Computed values

We ran r2SCAN on orthorhombic Pd₆AgAl₂ (space group Fmmm) (in the unit cell of Pd₆CuAl₂) and found that its θD from the mean sound velocity is 329.4 K.
We ran PBEsol on tetragonal MgZnHg₂Te₄ (space group I4̄2m) and found that its θD from the mean sound velocity is 161.5 K.
When ZrPt3Ge2Si2 (space group Pm) is calculated with PBEsol, the θD from the mean sound velocity is 269.9 K.
When tetragonal Rb₂InH₅ (space group P4/mmm) is calculated with r2SCAN, the θD from the mean sound velocity is 239.2 K.
We ran PBEsol on alpha-titanium (space group P6₃/mmc) and found that its θD from the mean sound velocity is 400.9 K. In experiments on it, the Debye temperature is 420 K (low-temperature value).
We ran PBEsol on tetragonal CuIn₅S₄Se₄ (space group P4̄2m) and found that its θD from the mean sound velocity is 212.5 K.
We ran HSE06 on ZrB (space group Pnma) and found that its θD from the mean sound velocity is 695.8 K.
When monoclinic lead manganese tungstate (space group P2₁/c) is calculated with CHGNet 0.3.0 (machine-learned potential) (remark: not the ground state), the θD from the mean sound velocity is 252.6 K.
When monoclinic Ag₄Au₅Pd (space group P2/m) is calculated with r2SCAN, the θD from the mean sound velocity is 184.0 K.
When tetragonal PtPdCuGa (space group P4mm) is calculated with PBEsol, the θD from the mean sound velocity is 302.4 K.
When monoclinic TiRh₂Al₅ (space group P2/m) is calculated with PBEsol, the θD from the mean sound velocity is 447.5 K.
When monoclinic Ni₃AgSn₂Sb (space group Cm) is calculated with PBEsol, the θD from the mean sound velocity is 280.0 K.
We ran BEEF-vdW on CoAg2Cu (space group P4/mmm) and found that its θD from the mean sound velocity is 270.7 K.
When monoclinic B₄NP₂As (space group Pm) is calculated with PBEsol, the θD from the mean sound velocity is 913.1 K.
When cubic NpN₂ (space group Fm3̄m) is calculated with PBEsol, the θD from the mean sound velocity is 426.3 K.
We ran PBEsol on hexagonal CsIrS₂ (space group P6₃/mmc) and found that its θD from the mean sound velocity is 289.0 K.
We ran BEEF-vdW on tetragonal TaRh₂Al (space group P4/mmm) and found that its θD from the mean sound velocity is 408.6 K.
When orthorhombic HfBi₂Sb (space group Cmc2₁) is calculated with PBEsol, the θD from the mean sound velocity is 203.6 K.
When tetragonal Ca₄BiS₂Cl (space group I4/mmm) is calculated with PBEsol, the θD from the mean sound velocity is 311.1 K.
We ran PET-OMat-S (machine-learned potential) on monoclinic Cu₂Ag (space group C2/m) and found that its θD from the mean sound velocity is 266.8 K.
We ran PBEsol on tetragonal LuScCu₂O₂Se₂ (space group P4mm) and found that its θD from the mean sound velocity is 292.3 K.
When monoclinic Hf₄Mn₂Fe₃Co₃ (space group C2/m) is calculated with MACE-MPA-0 (machine-learned potential), the θD from the mean sound velocity is 330.8 K.
When orthorhombic Ga₅AlN₆ (space group Pmm2) is calculated with GFN1-xTB (tight binding), the θD from the mean sound velocity is 467.0 K.
When orthorhombic Ga₂B₄AsSb₅ (space group Pmm2) is calculated with MACE-MPA-0 (machine-learned potential), the θD from the mean sound velocity is 308.4 K.